Simulation summary

Within HSE06 on r2SCAN geometries, an O atom (neighbours Ga at 1.88 Å (which has 4 O), In at 2.16 Å (5 O), In at 2.19 Å (3 O), In at 2.40 Å (6 O); 2.51 Å from the defect) at an O vacancy holding two H (charge 0; as two H on metals; the missing O was bonded to 2 In and 1 Ga; nearest metals In at 1.8 Å, Ga at 2.0 Å, In at 2.9 Å, Zn at 3.1 Å and In at 3.3 Å) in amorphous InGaZnO_x (In/Ga/Zn molar ratio 3/1/1) (remark: such values missed their lab check; a learned potential made the glass; includes a lasting rearrangement of the glass; the sign means little, as η is near 1) is found to have an electric quadrupole coupling constant C_Q of the O-17 nucleus of 2.24 MHz and an electric field gradient asymmetry parameter of 0.96.
Within HISS, substitutional N on the O site in rhombohedral lanthanum aluminum oxide (space group R-3c) (N↑ − N↓ equivalent to 1 μB at q = 0 and 0 μB at q = -1) (remark: such values missed their lab check) is found to have a Franck–Condon shift dFC in charge state 0, from the geometry of charge state -1 of 1.12 eV, a Huang–Rhys S of the final charge state 0 after a vertical transition at the geometry of charge state -1 of 30, an effective phonon energy at charge 0, 0/-1 configuration coordinate of 31 meV, a Franck–Condon shift dFC in charge state -1, from the geometry of charge state 0 of 1.17 eV, a Huang–Rhys S of the final charge state -1 after a vertical transition at the geometry of charge state 0 of 31 and an effective phonon energy at charge -1, 0/-1 configuration coordinate of 32 meV.
Within r2SCAN+rVV10, the reaction N-SiH2(NHtBu)* + NH2 → N-SiH2(NH2)* + NHtBu (ligand's substitution by a radical; following N-H* + SiH2(NHtBu)2 → N-SiH2(NHtBu)* + tBuNH2; the grafted Si is bonded to one NH of the surface) on β-Si3N4(0001) with 6.0 NH2 and 6.0 NH per nm² (1.50 nm² cell) is found to have a length of the newly formed Si-N bond in the product of 1.73 Å.
Within transition-state theory on rev-vdW-DF2//r2SCAN+rVV10, the etch step Br2(g) → Br (on a further Si) + Br (on a further Si), with the surface's Si-Si parted (the first reaction of Br2 near the Si-Si back bond of (*Si)SiF3; once the site has reacted with 2 F2) on (2×1)-reconstructed Si(100) surface with each dimer atom capped by a single F (periodic slab with a lateral area of 1.18 nm²) (remark: r2SCAN+rVV10 missed its lab check on barriers; another bond may react more easily) is found to have a log10 of the elementary-step rate per free surface site in s⁻¹ from the gas at p = 1 Torr and T = 25 °C of -2.0, a log10 of the elementary-step rate per free surface site in s⁻¹ from the gas at p = 1 Torr and T = 250 °C of -0.4, a log10 of the elementary-step rate per free surface site in s⁻¹ from the gas at p = 1 Torr and T = 600 °C of 0.7, a log10 of the rate constant in s⁻¹ for passage from the adsorbed state through the TS at 25 °C of 4.9, a log10 of the rate constant in s⁻¹ for passage from the adsorbed state through the TS at 250 °C of 7.9 and a log10 of the rate constant in s⁻¹ for passage from the adsorbed state through the TS at 600 °C of 9.5.
Substitutional Cu on the Ge site in rutile germanium oxide (charge 0, spin 3/2, about Cs symmetry, nucleus: Cu with 6 O at 1.90 to 1.98 Å, part of the defect and with the most spin) was studied in PBEsol on HSE06 geometries (remark: not checked against measurements; not a gapped ground state in this method), where its ⁶³Cu quadrupole coupling constant CQ equals 0.37 MHz.
A pair made of substitutional C on the N site and an Al vacancy defect in wurtzite aluminium nitride (spin magnetic moments of 1 and 0 μB in charge states +1 and 0, respectively, metastable in charge state +1) was studied in HISS (remark: it has rearranged away from the named sites; one charge is never the lowest (negative U); the same atoms are lower as another defect; such values missed their lab check), where its vertical emission energy for radiative capture of an electron by the defect in charge state +1 equals 2.98 eV, its E_opt (vertical), electron photoionization to the conduction band from charge 0 equals 5.06 eV, its Eem for hole capture at q = 0 (vertical, if radiative) equals 1.56 eV and its vertical hole photoionization energy of the defect in charge state +1 equals 3.64 eV.
Within r2SCAN on r2SCAN+rVV10 geometries, a surface Ti atom (bonded to 5 N, and to Si of the adsorbate; level with the adsorbate-free surface's top heavy atom) beside the adsorbed product of the step SiH(NMe2)3 → SiH(NMe2)2* + NMe2* on clean TiN(100) slab (adsorbed at a surface density of 0.86 × 10¹⁴ per cm²) (remark: the program warned about the relaxation's electronic state; the product may have lower forms) is found to have a net Bader charge of the titanium atom in the ground state of 1.79 e and a QTAIM charge of Ti in the presence of the core hole, including the hole's charge of 1.41 e.
The band of the rock of CH2 bonded to C and Ir (mixed with the skeletal bend at C bonded to three C and Ru; one mode per cell) at the reacting site after the step Ru(EtCp)2 → C14H17Ru* + H* (Ru(EtCp)2 dissociates at a C-H bond of an ethyl's CH3) on Ir(111) covered by a quarter monolayer of fcc-hollow O in a (2×2) structure (lateral cell size 1.0 nm²) was studied in r2SCAN+rVV10 (remark: such values missed their lab check in r2SCAN+rVV10; the product may have lower forms), where its harmonic wavenumber equals 649 cm-1.
Within LAK on r2SCAN geometries, an O atom (bonded to 3 Ga; 2.79 Å from the defect) at an O vacancy (charge +2; the missing O was bonded to 3 Ga; nearest metals Ga at 1.8 Å, Ga at 2.5 Å, Ga at 2.5 Å, Ga at 2.5 Å and Ga at 3.1 Å) in Ga2O3 in the amorphous phase (remark: such values missed their lab check; a learned potential made the glass; includes a lasting rearrangement of the glass) is found to have an electric quadrupole coupling constant C_Q of the O-17 nucleus of 4.96 MHz.
Within DD-PBE0 on HSE06 geometries, substitutional Be on the Si site in 3C-carborundum (space group F-43m) (3C host, spin-1/2 center in the -1 charge state, symmetry close to C_3v) is found to have a total net spin on beryllium atoms of 0.05 electrons, a total net spin on carbon atoms of 0.90 electrons and a total net spin on silicon atoms of 0.06 electrons.
The reaction Si-O + CH3OH → Si-OCH3 + H-O of one molecule with one Si-O bond in Si2N2O glass (attack on Si bonded to 3 O and 1 N, cleaving one 1.63 Å bond to O that bridges 2 Si at 122°, site chosen for low TS energy) was studied in r2SCAN+rVV10 (remark: a learned potential made the glass), where its change in zero-point energy on forming the prereaction complex from the gas-phase molecule and the empty glass equals 0.13 eV.
Within r²SCAN, the Ag interstitial in monoclinic zirconium oxide (in the most stable geometry along its diffusion pathway) (remark: a rival form or path lies close; the supercell may bias an open shell's anisotropy; not checked against measurements) is found to have a lowest eigenvalue of the elastic dipole tensor in charge state +2, with the Fermi level at the VBM (positive for lattice expansion) of 5.4 eV, a P2 (principal elastic dipole components ordered P1 ≤ P2 ≤ P3, positive = expansive), q = +2, EF = E_VBM of 16.3 eV and a P_max(q = +2, EF = E_VBM), largest eigenvalue of the elastic dipole tensor (positive = expansion) of 18.7 eV.
Within RPBE//r2SCAN+rVV10, the ligand transfer F* + CH3COOH → CH3COO* + HF, which hands CH3COO to a top Si atom (originally bonded to 3 O and 1 F) on α-cristobalite SiO2(101) slab with a surface concentration of 4.9 F atoms per nm² (lateral cell area of 1.63 nm²) (remark: r2SCAN+rVV10 missed its lab check on barriers) is found to have an E(TS) − E(adsorbed state) of 1.05 eV, an apparent activation barrier relative to the separated reactants of 1.15 eV, an energy barrier of the back reaction from the adsorbed products of 0.52 eV and an overall activation energy with desorption included, taken as the largest climb from any state to a later one of 1.15 eV.
Within ωB97M-V/SMD//B3LYP-D4, the aqueous-phase reaction in which peroxyacetic acid oxidizes the Si–H bond of the silicon model cluster SiH2(SiH3)–H (oxidation in a single elementary step, 1 molar etchant, 3 more waters included explicitly) (remark: this method missed its lab check; the change with temperature is unreliable) is found to have a ΔG‡(80 °C, largest rise from reactants or any earlier minimum) of 151.3 kJ/mol and a log10 of the pseudo-first-order Eyring rate constant per bond in s⁻¹ at 80 °C and 1 mol/L etchant of -9.5.
Within rev-vdW-DF2, a parallel bilayer van der Waals heterostructure of MgBr2 on SnSe2 undergoing interlayer sliding from AbC AbC to AbC BcA (stacking sequence read from the bottom up, capital letters denote anions, lattice-matched by strain) (remark: not checked against measurements; sensitive to the choice of valence shells) is found to have an AbC AbC-stacked interlayer binding energy of 14.04 meV/Å^2, a sliding barrier out of AbC AbC stacking of 14.88 meV per unit cell, a sliding energy barrier per unit area, starting from AbC AbC stacking of 1.168 meV/Å^2, a barrier for layer sliding away from the AbC BcA registry of 9.52 meV per unit cell and a peak shear stress τ_max, sliding from the AbC AbC stacking of 247 MPa.
Within HISS, an O vacancy with 2 of its neighboring O swapped for 2 N, near the a-SiO2/a-InGaZnO4 interface (at a depth of 6.4 Å in amorphous InGaZnO4 from interface 1) (remark: one site in one model; one charge is only metastable; the defect moves or rebonds away from this site; a nearby site is lower; a lower state of another sort isn't counted; includes a wider rearrangement of the stack; an unsure charge correction; the same calculation in HSE06 missed its lab check) is found to have a (+5/+4) charge transition level above the a-InGaZnO4 VBM of 5.58 eV.
Within PBEsol ΔSCF on r2SCAN+rVV10 geometries, a C atom (bonded to O and 2 C; one of 2 alike) of intact adsorbed acetylacetone (enol) on hydroxylated α-Al2O3(1-102) substrate with 4.1 × 10¹⁴ terminal and 4.1 × 10¹⁴ bridging OH groups per cm² (adsorbed at a surface density of 0.82 × 10¹⁴ per cm²) (remark: at best metastable, as a reacted form is lower; less sure, as electrons probably drifted into a level that the hole pulls down) is found to have a C 1s core-level binding energy (CLBE, from the surface's pre-adsorption vacuum level, aligned to one measured peak) of 292.36 eV.
an added Mg atom in a-Zn2SiO4 (lowest-energy site per supercell, averaged over supercells) was studied in r²SCAN (remark: not checked against measurements; a learned potential made the glass; charge or spin leaves the guest in some cells; a charge between them is left out, as it didn't stay on the guest), where its (2+/0) charge transition level above the VBM equals 2.35 eV.
Within DD-RSH-CAM, substitutional B on the Ga site in wurtzite gallium(III) nitride is found to have a most positive thermodynamically stable charge state of 1 e and a lowest value of q among the stable charge states of 0.00 e.
An ordered monolayer of the phosphonic acid C10H6F17O3P (R-PO(OH)2 → RPO3H* + ½ H2, R = 1H,1H,2H,2H-perfluorodecyl) on bare NiAl(110) was studied in BEEF-vdW on rev-vdW-DF2 geometries (remark: not checked against measurements; a small difference, which magnifies errors), where its energy change per molecule added on taking the packing density from 2.47 to 2.89 per nm² (negative if energy is released) equals -3.4 eV and its energy change per molecule added on taking the packing density from 2.89 to 3.46 per nm² (negative if energy is released) equals -2.4 eV.
Within GGA-PBEsol, the band of the symmetric Ge-B stretch of BH2 bonded to two Ge (one mode per cell) at the reacting site after the step B2H6(g) → BH3* + BH3(g) (at the two atoms of one dimer (bare Ge and bare Ge)) on otherwise H-covered Ge(001)-2×1 (2.6 nm² cell) (remark: not checked against measurements; the product may have lower forms) is found to have an absolute IR intensity A per cell (E-field perpendicular to the surface) of 1.4 km/mol.
Within r2SCAN on HSE06 geometries, a pair made of substitutional C on the O site and substitutional Mg on the Hf site in monoclinic hafnium dioxide (space group P21/c) (defect charge +1, S = 1/2, O position (3 × Hf, d_avg = 2.08 Å), ~C1 point symmetry) is found to have a total net spin on carbon atoms of 0.59 electrons, a total net spin on hafnium atoms of 0.07 electrons, a total net spin on magnesium atoms of 0.05 electrons and a total net spin on oxygen atoms of 0.29 electrons.
An O atom (of a hydroxyl; neighbours Ga at 2.04 Å (which has 5 O), Zn at 2.19 Å (5 O), In at 2.21 Å (7 O); H at 0.974 Å; 0.97 Å from the defect) at interstitial H (charge +1; as a hydroxyl; nearest metals Zn at 2.3 Å, Ga at 2.4 Å, In at 2.6 Å, Ga at 3.0 Å and In at 3.0 Å) in amorphous InGaZnO_x (In/Ga/Zn molar ratio 3/2/1) was studied in r²SCAN (remark: such values missed their lab check; a learned potential made the glass), where its electric quadrupole coupling constant C_Q of the O-17 nucleus equals -4.96 MHz and its electric field gradient asymmetry parameter equals 0.44.
polar orthorhombic (Pca21) Hf0.5Zr0.5O2 with Eu on 12.5% of the cation sites and compensating vacancies on 3.12% of the O sites (stress-free, one quasi-random Hf14Zr14Eu4O62 cell, lowest unconstrained path found for polarization reversal in 32 formula units) was studied in GGA-PBEsol (remark: not checked against measurements), where its energy barrier for polarization reversal equals 63.2 meV per formula unit.